Q: What does PBEsol ΔSCF on r2SCAN+rVV10 geometries give for an O atom (in C5HCuF6O2; bonded to C and Cu; one of 2 alike) of the adsorbed product of the step O-H* + Cu(hfac)2 → O-Cu(hfac)* + Hhfac on α-cristobalite SiO2(101) with 4.9 single silanols per nm² (coverage 0.61 per nm²) (remark: its lab check passed, but had no case like this; the product may have lower forms)?
A: The E_B(O 1s) (adsorbate-free surface E_vac = 0, calibrated to one experimental line) is 538.67 eV and the O 1s BE shift from the substrate signal is 0.73 eV.

Q: What does r2SCAN ΔSCF on r2SCAN+rVV10 geometries give for a surface O atom (bonded to H and Hf, and to Ga of the adsorbate; donating an H bond to O; level with the adsorbate-free surface's top heavy atom) beside intact adsorbed GaCl3 on HfO2(-111) (monoclinic, hydroxylated, 2.3 terminal OH nm⁻² + 2.3 bridging OH nm⁻²) (coverage 0.76 × 10¹⁴ cm⁻²) (remark: its lab check passed, but had no case like this)?
A: The E_B(O 1s) (adsorbate-free surface E_vac = 0, calibrated to one experimental line) is 537.10 eV, the O 1s BE shift from the substrate signal is 1.90 eV, the O 1s XPS shift due to initial-state effects, measured from the substrate's own peak is 0.90 eV and the relaxation contribution to the O 1s chemical shift with respect to the substrate peak is 1.00 eV.